PBE predicts that GeZr2O6 (C222) (remark: doubtful) has a mh* (harmonic average over directions) of 3.263 m_0.
PET-OMAD-S (machine-learned potential) predicts that ordered Sc0.8Al0.2N (R-3m) has a bulk modulus K of 208 GPa.
PBEsol predicts that Ti2WNiSi4 (Pm) has a mean density of states in a window of roughly ±0.2 eV centred on EF of 0.495 states/eV per atom.
PBE+D3(BJ) gives CsBiO2 (R-3m) (remark: without LO-TO splitting) a highest phonon wavenumber at q = 0 (without LO–TO splitting) of 372 cm^-1.
Experimentally, TiAs (P63/mmc) has a formation enthalpy of -35.8 kcal/mol (298 K). SCAN predicts that TiAs (F-43m) (remark: doubtful: it includes the strain energy of another functional's geometry) has a heat of formation of -0.4 eV per atom.
PBEsol predicts that CrTaN2 (P4/mmm) has a mean density of states in a window of roughly ±0.2 eV centred on EF of 0.429 states/eV per atom, a Fermi velocity averaged over the Fermi surface of 6.369 10⁵ m/s, a spin polarization near EF of 0.98 % and a largest atomic spin magnetic moment of 2.341 μB.
PBE+D3(BJ) gives WMoSe4 (Pmma) (+1% biaxial strain in the (100) plane) (remark: without LO-TO splitting) a highest phonon wavenumber at q = 0 (without LO–TO splitting) of 335 cm^-1.
PBE+D3(BJ) predicts that Sb2S3 (R-3m) (-0.75% biaxial strain in the (0001) plane) has an E_strain of 0.928 meV/atom and a half-trace of the in-plane stress tensor (compression negative) of -0.834 GPa.
PBEsol predicts that CSi5N8 (I-4) (-1.5% uniaxial strain along [001], other dimensions held) (remark: doubtful) has a mh* (harmonic average over directions) of 1.422 m_0.
rSCAN predicts that Ru5NiGe3Si3 (Imm2) (+0.8% uniaxial strain along [010]) has a mean density of states in a window of roughly ±0.4 eV centred on EF of 0.402 states/eV per atom.
r²SCAN+D3(BJ) predicts that YScInN3 (P3m1) has an effective mass of electrons of 0.49 m_0.
PBEsol predicts that MnFeCo2Ni4 (Pmm2) (+4.5% shear strain between [010] and [001]) has a total magnetic moment per atom of 1.4 Bohr magnetons per atom.
vdW-DF-C09 predicts that Ru5Pt3 (P-6m2) (-1% biaxial strain in the (0001) plane) has a mean density of states in a window of roughly ±0.2 eV centred on EF of 1.091 states/eV per atom.
PET-MAD-S 1.6 (machine-learned potential) gives K2Al3Ga3 (R3m) a heat of formation of 0.3 eV per atom.
Experiment gives unstrained HfO2 (phase not stated) an electronic permittivity of 4 (refractive index squared) and a refractive index of 1.95 (infrared). PBEsol gives HfO2 (Pca2_1) (+0.8% biaxial strain in the (010) plane) a frequency of the lowest Γ-point optical mode (negative values denote imaginary frequencies) of 121.2 cm^-1, a relative permittivity εr (electronic contribution, averaged over directions) of 5.070 and a directionally averaged long-wavelength refractive index of 2.252.
PBEsol predicts that MgCd2ZnS4 (P3m1) (+0.8% uniaxial strain along [11-20]) has an average volume per atom of 23 Å³/atom.